First-principles data

With r2SCAN+rVV10, we obtain for the reaction O-[C3H9Si]* + GaMe3 → O-GaMe2* + [C3H9Si]Me (GaMe3 = trimethylgallium) at a full inhibitor layer of (dimethylamino)trimethylsilane (bound by SiMe3(NMe2) + H* → SiC3H9* + C2H7N; 2.5 per nm²), less one molecule per cell, on OH-terminated amorphous HfO2 (6.7 OH nm⁻²) (1.19 nm² of surface per supercell) (remark: not checked against measurements; one patch of a glass that a learned potential made) a transition-state energy (relative to the separated reactants) of 1.22 eV, an activation barrier (from the adsorbed state) of 2.31 eV, a reaction energy (from the separated reactants to the adsorbed products) of -0.26 eV and a reaction energy (from the separated reactants to the separated products) of 0.21 eV.
Calculations on the reaction Mo(NtBu)2(NMe2)2 → Mo(NtBu)(NMe2)2* + NtBu* (Mo(NtBu)2(NMe2)2 = bis(tert-butylimido)bis(dimethylamido)molybdenum) at a full inhibitor layer of aniline (bound by aniline → C6H6N* + ½ H2; 2.7 per nm²), less one molecule per cell, on bare W(110) slab (1.48 nm² supercell, gas pressure 10 Pa) with transition-state theory on rev-vdW-DF2//r2SCAN+rVV10 (remark: not checked against measurements; from a constrained structure, not a true saddle; with estimated vibrations) yield a log10 of the net rate per site in s⁻¹, ignoring competing reactions (150 °C) of -23.7, a log10 of the net rate per site in s⁻¹, ignoring competing reactions (250 °C) of -20.5 and a log10 of the net rate per site in s⁻¹, ignoring competing reactions (350 °C) of -18.2.
With r2SCAN+rVV10, we obtain for Mo(CO)6 adsorbed on a full inhibitor layer of 1,3-dimethylimidazol-2-ylidene (bound by IMe → C5H7N2* + ½ H2; 3.4 per nm²), less one molecule per cell, on TiN(100) (clean surface) (1.78 nm² of surface per supercell) a shortest distance from the molecule's O to the surface's Ti of 2.49 Å, a height of the precursor's Mo above the undisturbed layer's top heavy atom of 0.4 Å and a net Bader charge of the adsorbed molecule of -0.62 e.
Calculations on the reaction O-H* + Ni(dmap)2 → O-Ni(dmap)* + Hdmap (Ni(dmap)2 = bis(1-dimethylamino-2-propoxo)nickel) on amorphous SiO2 with 4.1 OH per nm² (1.45 nm² cell, gas at 10 Pa) with transition-state theory on HSE06-D3(BJ)//r2SCAN+rVV10 (remark: r2SCAN+rVV10 missed its lab check on sticking probabilities; a spin crossing wasn't calculated; a structure isn't fully relaxed; an unconfirmed saddle; its electronic state is in doubt; one patch of a glass that a learned potential made; the path was followed in a higher electronic state; the slab has a lower form; with estimated vibrations) yield a log10 of the net rate per site in s⁻¹, ignoring competing reactions (150 °C) of 4.2, a log10 of the net rate per site in s⁻¹, ignoring competing reactions (250 °C) of 4.2, a log10 of the net rate per site in s⁻¹, ignoring competing reactions (350 °C) of 4.1 and a log10 of the net rate per site in s⁻¹, ignoring competing reactions (450 °C) of 4.1.
Calculations on the reaction O-H* + MoCl5 → O-MoCl4* + HCl at a full inhibitor layer of trimethoxy(phenyl)silane (bound by SiPh(OMe)3 + H* → SiC8H11O2* + CH4O; 1.8 per nm²), less one molecule per cell, on OH-terminated amorphous Al2O3 (7.2 OH nm⁻²) (1.11 nm² of surface per supercell) with optB88-vdW//r2SCAN+rVV10 (remark: not checked against measurements; one patch of a glass that a learned potential made; the slab has a lower form) yield a transition-state energy (relative to the separated reactants) of -1.07 eV, an activation barrier (from the adsorbed state) of 0.65 eV, a shift of the transition-state energy by the inhibitor (inhibited less uninhibited surface, each at its best site) of 0.16 eV, a reaction energy (from the separated reactants to the adsorbed products) of -1.88 eV and a reaction energy (from the separated reactants to the separated products) of -1.54 eV.
Calculations on the reaction MoF6 → MoF4* + F* + F* at a full inhibitor layer of bis(dimethylamino)dimethylsilane (bound by SiMe2(NMe2)2 → SiC6H17N2* + ½ H2; 2.0 per nm²) on bare Mo(110) slab (1.54 nm² supercell, gas pressure 10 Pa) with transition-state theory on r2SCAN+rVV10 (remark: not checked against measurements; an upper limit; the inhibitors move aside, over an unknown barrier; with estimated vibrations) yield a log10 of the reaction probability per collision (400 °C) of 0.0.
Calculations on the reaction C6H18NSi2* + H2 → SiMe3(NHSiMe3) + H* at a full inhibitor layer of hexamethyldisilazane (bound by SiMe3(NHSiMe3) → Si2C6H18N* + ½ H2; 1.9 per nm²) on bare Ru(0001) slab (1.57 nm² supercell, gas pressure 10 Pa) with transition-state theory on optB88-vdW//r2SCAN+rVV10 (remark: r2SCAN+rVV10 missed its lab check on layers' densities and losses; a barrierless path may exist; a higher saddle may lie on the way; the loss may only thin the layer) yield a log10 of the net rate per site in s⁻¹, ignoring competing reactions (150 °C) of -1.4, a log10 of the net rate per site in s⁻¹, ignoring competing reactions (250 °C) of 0.3, a log10 of the net rate per site in s⁻¹, ignoring competing reactions (350 °C) of 0.8 and a log10 of the net rate per site in s⁻¹, ignoring competing reactions (450 °C) of 1.2.
With transition-state theory on r2SCAN+rVV10, we obtain for the reaction Ru(dmpd)2 → C14H21Ru* + H* (by C-H scission; Ru(dmpd)2 = bis(2,4-dimethylpentadienyl)ruthenium) at a full inhibitor layer of aniline (bound by aniline → C6H6N* + ½ H2; 5.4 per nm²) on bare Cu(111) slab (1.48 nm² supercell, gas pressure 10 Pa) (remark: not checked against measurements; a surface atom is drawn up, over an unknown barrier; from a constrained structure, not a true saddle; with estimated vibrations) a log10 of the prefactor of the reaction from the adsorbed state in s⁻¹ (250 °C) of 14.4 and a log10 of the rate constant of the reaction from the adsorbed state in s⁻¹ (250 °C) of -20.9.